Si dangling bond (backed by two Si and one O) with added OH near the interface of HfO2/SiO2 on Si(001), 0.6 Å deep in Si, interface 1, top SiO2/Si(001) interface; HISS (remark: one site in one model; the site was built around H, so may be tight; a lower structure may be missing; not checked against measurements); passivation reaction energy (negative if exothermic) exchanging atoms with O2 molecules and H2 molecules (Fermi level at mid-gap of Si) -4.70 eV; passivation reaction energy (negative if exothermic) from H2O, releasing 1/2 H2 (Fermi level at mid-gap of Si) -1.94 eV
Si dangling bond (backed by three O) with added OH near the interface of SiO2 on Si(001), distance from interface 1 into the amorphous SiO2: 3.1 Å; HISS (remark: one site in one model; the site was built around H, so may be tight; a lower structure may be missing; not checked against measurements); passivation reaction energy (negative if exothermic) exchanging atoms with O2 molecules and H2 molecules (Fermi level at mid-gap of Si) -6.02 eV; passivation reaction energy (negative if exothermic) from H2O, releasing 1/2 H2 (Fermi level at mid-gap of Si) -3.26 eV
Ga dangling bond (backed by three N) with added OH near the interface of Al2O3 on Al0.25Ga0.75N(0001), 0.8 Å from the Al2O3/Ga-face Al0.25Ga0.75N(0001) interface (interface 1), on the Al0.25Ga0.75N side; HSE06 (remark: one site in one model; the site was built around H, so may be tight; a lower structure may be missing; the passivant also bonds to other atoms; not checked against measurements); passivation reaction energy (negative if exothermic) exchanging atoms with O2 molecules and H2 molecules (Fermi level at mid-gap of Al0.25Ga0.75N) -2.80 eV; passivation reaction energy (negative if exothermic) from H2O, releasing 1/2 H2 (Fermi level at mid-gap of Al0.25Ga0.75N) -0.18 eV
Si dangling bond (backed by three Si) with added OH near the interface of HfO2 on Si(001), d = 0.7 Å into Si, interface 2: lower Si(001)/HfO2; HSE06 (remark: one site in one model; the site was built around H, so may be tight; a lower structure may be missing; the passivant also bonds to other atoms; a nearby site is lower; a lower state of another sort isn't counted; not checked against measurements); passivation reaction energy (negative if exothermic) exchanging atoms with O2 molecules and H2 molecules (Fermi level at mid-gap of Si) -4.61 eV; passivation reaction energy (negative if exothermic) from H2O, releasing 1/2 H2 (Fermi level at mid-gap of Si) -1.99 eV
Si dangling bond (backed by two Ge and one Si) with added OH near the interface of HfO2/SiO2 on Si0.75Ge0.25(001) strained to Si, lower Si0.75Ge0.25 (001) face against SiO2, interface 4, 0.6 Å into Si0.75Ge0.25; r2SCAN (remark: one site in one model; the site was built around H, so may be tight; a lower structure may be missing; not checked against measurements); passivation reaction energy (negative if exothermic) exchanging atoms with O2 molecules and H2 molecules (Fermi level at mid-gap of Si0.75Ge0.25) -3.87 eV; passivation reaction energy (negative if exothermic) from H2O, releasing 1/2 H2 (Fermi level at mid-gap of Si0.75Ge0.25) -1.39 eV
Si4O5N2 on Si(001), Si dangling bond (backed by three Si, a model of the Pb1 centre) with added OH near the interface, 1.1 Å into the Si from interface 2; r2SCAN (remark: one site in one model; the site was built around H, so may be tight; a lower structure may be missing; not checked against measurements); passivation reaction energy (negative if exothermic) exchanging atoms with O2 molecules and H2 molecules (Fermi level at mid-gap of Si) -3.77 eV; passivation reaction energy (negative if exothermic) from H2O, releasing 1/2 H2 (Fermi level at mid-gap of Si) -1.29 eV
Ge dangling bond (backed by two Ge and one O) with added OH near the interface of SiO2 on Ge(001), 0.6 angstroms inside the germanium from interface 1; HISS (remark: one site in one model; the site was built around H, so may be tight; a lower structure may be missing; not checked against measurements); passivation reaction energy (negative if exothermic) exchanging atoms with O2 molecules and H2 molecules (Fermi level at mid-gap of Ge) -3.63 eV; passivation reaction energy (negative if exothermic) from H2O, releasing 1/2 H2 (Fermi level at mid-gap of Ge) -0.87 eV
Si dangling bond (backed by three C) with added OH near the interface of SiO2 on the polar faces of 4H-SiC, 0.8 Å deep in 4H-SiC, interface 1, Si-face (0001) 4H-SiC/SiO2; HISS (remark: one site in one model; the site was built around H, so may be tight; a lower structure may be missing; not checked against measurements); passivation reaction energy (negative if exothermic) exchanging atoms with O2 molecules and H2 molecules (Fermi level at mid-gap of 4H-SiC) -4.44 eV; passivation reaction energy (negative if exothermic) from H2O, releasing 1/2 H2 (Fermi level at mid-gap of 4H-SiC) -1.68 eV
a Si dangling bond (backed by two Si and one O) with added OH near the interface of Al2O3 on Si(001), 0.6 Å into the Si from interface 2, the lower (001) face of Si against Al2O3; HISS (remark: one site in one model; the site was built around H, so may be tight; a lower structure may be missing; the passivant also bonds to other atoms; not checked against measurements); passivation reaction energy (negative if exothermic) exchanging atoms with O2 molecules and H2 molecules (Fermi level at mid-gap of Si) -4.96 eV; passivation reaction energy (negative if exothermic) from H2O, releasing 1/2 H2 (Fermi level at mid-gap of Si) -2.20 eV